First-principles data

* silver(I) tellurite (Ag2TeO3) (P2_1/c), (001)-oriented surface, film thickness 10.8 Å: MS1 ionization energy 4.89 eV
* In3GaP3Sb (Amm2), (010)-oriented surface, film thickness 20.9 Å: HSE06 ionization energy 4.86 eV